Simulation summary

CaMg2AsSb in P3m1, (11-20) surface, 11.2 Å film by MS-PBEl → valence band maximum below the vacuum level 4.35 eV
RuSeTe in P213, (001) surface, 9.2 Å film by MS0 → valence band maximum below the vacuum level 4.98 eV
Al2BAs3, (010)-oriented film, about 11 Å thick (on the ordered crystal's own axes), with P for the outermost As by mBEEF → valence band maximum below the vacuum level 5.06 eV
InAlPSb in P3m1, (11-20) surface, 10.6 Å film by r²SCAN → valence band maximum below the vacuum level 4.98 eV
TlCdSb, (010)-oriented film, about 10 Å thick, with In for the outermost Tl by HISS+SOC → valence band maximum below the vacuum level 4.28 eV
monoclinic Na3ScF6, (001) surface, 4.1 Å film by GGA-PBEsol → valence band maximum below the vacuum level 7.15 eV
Cu2InGaSe2Te2 in C2, (100) surface, 8.8 Å film by HSE → valence band maximum below the vacuum level 5.15 eV
SrCa3Ge2 in Pmc2_1, (110) surface, 8.5 Å film by HSE → valence band maximum below the vacuum level 2.62 eV
SrGeF, (11-20)-oriented film, about 8 Å thick (on the ordered crystal's own axes), with Pb for the outermost Ge by HSE (remark: doubtful) → valence band maximum below the vacuum level 3.55 eV
In2AsSb in I-42d, (110) surface, 8.9 Å film by HSE → valence band maximum below the vacuum level 5.09 eV
Cs2UO4 in I4/mmm, (100) surface, 8.7 Å film by HSE → valence band maximum below the vacuum level 4.37 eV
LiCrBr4, sheet by DFT-LDA → valence band maximum below the vacuum level 6.14 eV
YAlCO in P6_3mc, (11-20) surface, 5.1 Å film by r2SCAN+D3(BJ) → valence band maximum below the vacuum level 3.49 eV
Hg3Zn2Te5 in I-4m2, (100) surface, 8.9 Å film by GGA-PBEsol → valence band maximum below the vacuum level 4.93 eV
CdHgS2, (100)-oriented film, about 10 Å thick ({110} on the underlying cubic axes), with Te for the outermost S by sX-LDA → valence band maximum below the vacuum level 5.32 eV
TiSiO4 in P-42_1m, (100) surface, 6.6 Å film by TM → valence band maximum below the vacuum level 7.71 eV
CaPS3, point defect Ge_P in a sheet, 1 in 6 by GGA-PBEsol (remark: doubtful: the cell's symmetry or starting geometry may have kept it from a lower structure) → valence band maximum below the vacuum level 6.83 eV
theta-Al2O3 in C2/m, (100) surface, 11.5 Å film by r²SCAN → valence band maximum below the vacuum level 7.22 eV
K2TlBr3 in Immm, (010) surface, 16.3 Å film by TASK → valence band maximum below the vacuum level 5.91 eV
GaSe, point defect S_Se (site 1 of 3) in a sheet, 1 in 18 by GGA-PBEsol → valence band maximum below the vacuum level 5.57 eV
HfSSe in Cm, two-dimensional (2D) nanosheet, 2 layers by rVV10 → valence band maximum below the vacuum level 5.92 eV
Pt4S3Se3Te2 in Cm, sheet, 2 layers by HSE06+D3(BJ) (remark: doubtful) → valence band maximum below the vacuum level 5.54 eV
HgP2 in P4_32_12, (001) surface, 19.6 Å film by DFT-LDA → valence band maximum below the vacuum level 4.86 eV
In7GaSe8 in R3m, sheet, 2 layers by rVV10 (remark: doubtful) → valence band maximum below the vacuum level 5.75 eV